At the ωB97M-V/C-PCM//B3LYP-D4 with no outer waters level, the reaction [FeF2(H2O)4]⁺ + F⁻ ⇌ [FeF3(H2O)3] + H2O in aqueous solution (remark: the same calculation in ωB97M-V/SMD missed its lab check) shows a binding constant expressed as log10 K at 25 °C of 20.2. At the ωB97M-V/C-PCM//B3LYP-D4 with no outer waters level, the aqueous-phase reaction of [Cu(NO3)(H2O)5]⁺ with NO3⁻ giving [Cu(NO3)2(H2O)4] + H2O (ligand, in any protonation state: nitrate) (remark: the same calculation in ωB97M-V/SMD missed its lab check) shows a binding constant expressed as log10 K at 25 °C of 2.7. According to ωB97M-V/C-PCM//B3LYP-D4 with no outer waters, the aqueous complexation reaction [HfF(H2O)7]³⁺ + F⁻ = [HfF2(H2O)6]²⁺ + H2O (remark: the same calculation in ωB97M-V/SMD missed its lab check) has a binding constant expressed as log10 K at 25 °C of 34.0. According to ωB97M-V/SMD//B3LYP-D4 with 12 explicit outer waters, the ligand substitution [Cu(H2O)6]²⁺ + C7H5O2⁻ ⇄ [Cu(C7H5O2)(H2O)5]⁺ + H2O in aqueous medium (ligand, in any protonation state: benzoate) (remark: this method missed its lab check; the method's mean absolute error on like measurements is 1.8 log units) has a binding constant expressed as log10 K at 25 °C of 6.4 and a standard Gibbs energy of reaction (ΔrG°) at 25 °C of -36.7 kJ mol⁻¹. At the ωB97M-V/SMD//B3LYP-D4 with 12 explicit outer waters level, the complexation reaction [In(H2O)6]³⁺ + C10H8N2 = [In(C10H8N2)(H2O)4]³⁺ + 2 H2O in water (ligand, in any protonation state: 2,2′-bipyridine) (remark: this method missed its lab check; the method's mean absolute error on like measurements is 1.8 log units) shows a binding constant expressed as log10 K at 25 °C of 7.8 and a standard Gibbs energy of reaction (ΔrG°) at 25 °C of -44.6 kJ mol⁻¹. According to ωB97M-V/SMD//B3LYP-D4 with 12 explicit outer waters, [Y(H2O)8]³⁺ + NH2OH ⇌ [Y(NH2OH)(H2O)7]³⁺ + H2O in water (ligand, in any protonation state: hydroxylamine) (remark: this method missed its lab check; the method's mean absolute error on like measurements is 1.8 log units) has a binding constant expressed as log10 K at 25 °C of 3.3 and a standard Gibbs energy of reaction (ΔrG°) at 25 °C of -18.9 kJ mol⁻¹. According to LC-ωPBE-D3(BJ)/SMD//B3LYP-D4 with no outer waters, the reaction [Cu(NH3)(H2O)2]⁺ + NH3 ⇌ [Cu(NH3)2]⁺ + 2 H2O in water (remark: the same calculation in ωB97M-V/SMD missed its lab check; the method's mean absolute error on like measurements is 8.8 log units) has a binding constant expressed as log10 K at 25 °C of 9.7. According to ωB97M-V/SMD//B3LYP-D4 with no outer waters, the aqueous equilibrium [Cu(H2O)6]²⁺ + C2H3O3⁻ ⇌ [Cu(C2H3O3)(H2O)4]⁺ + 2 H2O (ligand, in any protonation state: glycolate) (remark: this method missed its lab check; the method's mean absolute error on like measurements is 8.1 log units) has a binding constant expressed as log10 K at 25 °C of 8.7 and a standard Gibbs energy of reaction (ΔrG°) at 25 °C of -49.6 kJ mol⁻¹. At the r2SCAN-D4/SMD//B3LYP-D4 with no outer waters level, the aqueous-phase reaction of [Ru(NO3)2(H2O)4]⁺ with NO3⁻ giving [Ru(NO3)3(H2O)3] + H2O (ligand, in any protonation state: nitrate) (remark: the same calculation in ωB97M-V/SMD missed its lab check; the method's mean absolute error on like measurements is 8.8 log units) shows a binding constant expressed as log10 K at 25 °C of 5.1. At the PBE0-D3(BJ)/SMD//B3LYP-D4 with 12 explicit outer waters level, the aqueous equilibrium [Pb(H2O)6]²⁺ + C3H4N2 ⇌ [Pb(C3H4N2)(H2O)5]²⁺ + H2O (ligand, in any protonation state: pyrazole) (remark: the same calculation in ωB97M-V/SMD missed its lab check; the method's mean absolute error on like measurements is 2.2 log units) shows a binding constant expressed as log10 K at 25 °C of 1.0. At the r2SCAN-D4/SMD//B3LYP-D4 with 12 explicit outer waters level, the anation of [Fe(H2O)6]³⁺ by C7H5N2⁻ in aqueous medium to yield [Fe(C7H6N2)(OH)(H2O)4]²⁺ and H2O (ligand, in any protonation state: benzimidazole) (remark: the same calculation in ωB97M-V/SMD missed its lab check; the method's mean absolute error on like measurements is 1.9 log units) shows a binding constant expressed as log10 K at 25 °C of 13.9. At the ωB97M-V/SMD//B3LYP-D4 with no outer waters level, the aqueous equilibrium [Fe(NH3)2(H2O)4]³⁺ + NH3 ⇌ [Fe(NH3)3(H2O)3]³⁺ + H2O (remark: this method missed its lab check; the method's mean absolute error on like measurements is 8.1 log units) shows a binding constant expressed as log10 K at 25 °C of 6.1 and a standard Gibbs energy of reaction (ΔrG°) at 25 °C of -34.8 kJ mol⁻¹.